{"formula": "amorphous InGaZnO4 (cooled at 3 K/ps)", "case": "nearest metal to an H on metal at an O vacancy holding one H (charge +1)", "xc": "HSE06 ΔSCF on r²SCAN geometries", "remark": "not checked against measurements; a learned potential made the glass; most sites include a lasting rearrangement of the glass", "1σ of the Ga 2p CLS (N = 9 sites with Ga as that atom) [eV]": 0.22}